Computed values

GaAs, interstitial Zn atom (Zn_i), q = +1, 1 unpaired spin, defect density 1e20 cm⁻³, without phonon-carrier scattering by HSE06 (partly with r2SCAN force constants) + T-matrix and Boltzmann transport (remark: the same calculation in r2SCAN missed its lab check on dopants that give free carriers; the defect's scattering is probably a little low; leaves out scattering by the defect's spin or reorientation; from a small supercell, whose images affect the defect strongly) → average rate of phonon scattering by defects at 0.5 THz 0.026 ns⁻¹, average rate of phonon scattering by defects at 1 THz 0.66 ns⁻¹, average rate of phonon scattering by defects at 1.5 THz 12 ns⁻¹, average rate of phonon scattering by defects at 2 THz 71 ns⁻¹, average rate of phonon scattering by defects at 3 THz 37 ns⁻¹, average rate of phonon scattering by defects at 4 THz 60 ns⁻¹